Calculated properties

cubic perovskite CaZrO3 was studied in DFT-LDA, where its CBM effective mass equals 0.50 m_e. monoclinic ordered GeS0.25Te0.25Se0.5 (Pm, No. 6) ((001) biaxial strain, ε∥ = -1.5%, ε⊥ = 0) was studied in DFT (PBEsol), where its CBM effective mass equals 0.24 m_e. tetragonal ordered MgSe0.8Te0.2 (I-4m2, No. 119) was studied in revPBE+D3(BJ), where its CBM effective mass equals 0.19 m_e. MgZnO2 (P-3m1) (+1.2% uniaxial strain along [11-20]) was studied in r2SCAN meta-GGA, where its CBM effective mass equals 0.34 m_e. monoclinic ordered Cd0.75Zn0.25S0.75Se0.25 (Pm, No. 6) (ε_[010] = +0.75%, uniaxial) was studied in DFT (PBEsol), where its CBM effective mass equals 0.11 m_e. Within r2SCAN meta-GGA, cubic NaLaHfZrO6 (F-43m, No. 216) is found to have a CBM effective mass of 2.85 m_e. alpha-LiFeO2-type LiInO2 ((001) biaxial strain, ε = -3%) was studied in r2SCAN+rVV10, where its CBM effective mass equals 0.29 m_e. Within DFT (PBE), orthorhombic ZrS2 (Pca21, No. 29) is found to have a CBM effective mass of 0.77 m_e. Within DFT (PBE), HfSiC2 (P3m1) (+2% uniaxial strain along [0001], other dimensions held) is found to have a CBM effective mass of 0.36 m_e. monoclinic ordered LuTa0.5Nb0.5O4 (P2, No. 3) was studied in WC, where its CBM effective mass equals 3.78 m_e. monoclinic Mg5Zn2O7 (C2/m, No. 12) was studied in DFT (PBEsol), where its CBM effective mass equals 0.31 m_e. Within r2SCAN meta-GGA, monoclinic MnSe2O6 (P21/c, No. 14) (remark: doubtful) is found to have a CBM effective mass of 1.22 m_e. Within revTPSS, monoclinic MgPbGe2N4 (Cm, No. 8) (under 8 GPa) is found to have a CBM effective mass of 0.55 m_e. Within DFT (PBE), InAlN2 (Pmn21) (+3% biaxial strain in the (001) plane, other dimensions held) is found to have a CBM effective mass of 0.14 m_e. ZnSn3O4 (I4mm) was studied in PBE+D3(BJ), where its CBM effective mass equals 0.33 m_e. Within PBE+D3(BJ), trigonal ordered In0.25Ga0.5Al0.25Se (P3m1, No. 156) ((0001) biaxial strain, ε∥ = +2%, ε⊥ = 0) (remark: doubtful) is found to have a CBM effective mass of 0.10 m_e. rhombohedral ScInGa2O6 (R3, No. 146) ((0001) biaxial strain, ε = -1.5%) was studied in r2SCAN meta-GGA, where its CBM effective mass equals 0.32 m_e. Within DFT (PBE), tetragonal MgO (P42/mnm, No. 136) (ε_[001] = +1%, uniaxial) is found to have a CBM effective mass of 0.36 m_e. trigonal GaAlBP3 (P3m1, No. 156) was studied in WC, where its CBM effective mass equals 0.38 m_e. orthorhombic TiF2Cl2 (Cmmm, No. 65) ((010) biaxial strain, ε∥ = +1%, ε⊥ = 0) was studied in DFT-LDA (remark: doubtful), where its CBM effective mass equals 1.37 m_e. trigonal AlNO4 (P3121, No. 152) was studied in DFT (PBEsol), where its CBM effective mass equals 0.55 m_e. Within PBE+D3, rhombohedral NaAgClBr (R3m, No. 160) is found to have a CBM effective mass of 0.30 m_e. Within SCAN, orthorhombic In2B3N5 (Fmm2, No. 42) is found to have a CBM effective mass of 0.51 m_e. Within DFT-LDA, monoclinic ordered Rb0.5K0.5H2N (Pm, No. 6) (ε_[100] = +0.75%, uniaxial) is found to have a CBM effective mass of 0.39 m_e. tetragonal SiSe2 (I-42d, No. 122) (keeping the GeSe2 lattice) was studied in RPBE (remark: doubtful), where its CBM effective mass equals 0.78 m_e. Within DFT (PBEsol), tetragonal SrPbTi2O6 (I-42m, No. 121) ((001) biaxial strain, ε∥ = +1%, ε⊥ = 0) (remark: doubtful) is found to have a CBM effective mass of 0.63 m_e. Within r2SCAN meta-GGA, Li8GeO6 (P63cm) (+1.5% uniaxial strain along [1-100]) is found to have a CBM effective mass of 0.61 m_e. SnZnO2 (P4mm) was studied in LDA+U (remark: doubtful), where its CBM effective mass equals 0.34 m_e. monoclinic ordered Hg0.375Zn0.625S (Pm, No. 6) (ε_[010] = +2%, uniaxial) was studied in DFT (PBE), where its CBM effective mass equals 0.13 m_e. Within DFT (PBEsol), ScGaIn2O6 (R3) (+3.6% shear strain between [11-20] and [0001]) is found to have a CBM effective mass of 0.28 m_e. Within LAK, rock-salt SrS (ε_[001] = +2%, uniaxial) (remark: doubtful) is found to have a CBM effective mass of 0.44 m_e. Within DFT (PBEsol), rhombohedral ordered ZnSn0.5Si0.5O3 (R3, No. 146) ((0001) biaxial strain, ε∥ = +2.4%, ε⊥ = 0) is found to have a CBM effective mass of 0.23 m_e.